Simulation summary

Compound & Space group & Case & Method & Remark & Result \\
\hline
ordered NaSbS0.5TeSe0.5 & #1 & - & optB86b-vdW & - & harmonic average of the effective mass of holes over crystal directions 0.470 m0 \\
ScTaN2 & #160 & - & GGA-PBEsol & - & ΔH_f -1.74 eV atom⁻¹ \\
Ba2MgInZn2Ga4 & #21 & -1.5% biaxial strain in the (001) plane & CHGNet 0.3.0 (machine-learned potential) & - & atomic volume 24.4 Å³ per atom \\
ScCoFeGe2 & #119 & -1.5% biaxial strain in the (001) plane & r²SCAN & - & out-of-plane strain ε_⊥ for the (001) orientation 1.276 % \\
Ti3Ag2Ga & #123 & - & PET-OMAD-S (machine-learned potential) & without LO-TO splitting & highest phonon wavenumber at q = 0 (without LO–TO splitting) 261 cm^-1 \\
HfMo3N4 & #139 & - & GGA-PBEsol & without LO-TO splitting & highest phonon wavenumber at q = 0 (without LO–TO splitting) 593 cm^-1 \\
Sb2Te5 & #43 & - & HSE06 & - & conduction-band effective mass 0.53 m0 \\
BeZn3S2Se2 & #35 & -0.5% biaxial strain in the (001) plane & GGA-PBEsol & - & computed E_g 2.11 eV \\
ZrGa2 & #191 & - & r²SCAN & - & ΔH_f -0.57 eV atom⁻¹ \\
Ca2PdZn2 & #71 & - & vdW-DF-cx & - & ΔH_f -0.47 eV atom⁻¹ \\
AlGa2Ge & P4/mmm & - & PET-OMAD-S (machine-learned potential) & - & atomic volume 17.5 Å³ per atom \\
Hf2Ta3VC6 & #164 & - & r²SCAN & - & atomic volume 11.2 Å³ per atom \\
ordered GaP0.4As0.2Sb0.4 & #160 & - & r²SCAN+D4 & doubtful: it includes the strain energy of another functional's geometry & ΔH_f -0.31 eV atom⁻¹ \\
Pt2Al & Cmc21 & - & MACE-MPA-0 (machine-learned potential) & - & bulk modulus K 179 GPa \\
AuBiOS & #67 & - & r²SCAN & - & frequency of the lowest Γ-point optical mode (negative values denote imaginary frequencies) -25.96 cm^-1 \\
Ir2RhCu & #119 & - & SevenNet-0 (machine-learned potential) & - & C44 90.28 GPa; VRH Poisson's ratio 0.405; polycrystalline longitudinal sound velocity 4.592 km/s; transverse elastic wave velocity in the polycrystal 1.836 km/s; θ_D from elastic constants 258.2 K \\